* CuNi2Ru3 (space group C2): PBEsol mean distance from Ru to its 12 nearest neighbours 2.578 Å